DFT results

Crystal  System  Functional  Remark  Decadic logarithm of the reactive sticking coefficient at 300 °C in the absence of blocking by the layer
the reaction O2* → 2 O* on Ru(0001) precovered with 2.9 tmm per nm²  1.02 nm² cell, tmm: trimethylenemethane  harmonic transition-state theory on r2SCAN+rVV10//rev-vdW-DF2  the same calculation in rev-vdW-DF2 missed its lab check on clean surfaces' barriers; any barrier to entering the layer is left out; no saddle, as the path falls straight to the products  0.0
reaction Mo(PhEt)2* → Mo(cyclo[C(CHCH3)CHCHCHCHCH])(PhEt)* + H* on Mo(110) precovered with 1.1 PhEt per nm²  1.75 nm² cell, PhEt: ethylbenzene  harmonic transition-state theory on r2SCAN+rVV10//rev-vdW-DF2  the same calculation in rev-vdW-DF2 missed its lab check on clean surfaces' barriers; any barrier to entering the layer is left out; may be too fast, as any rise to the separated fragments isn't counted  0.0